Calculated properties

NiNb [P4/nmm] / r2SCAN+rVV10 / V/N: 14 Å3/atom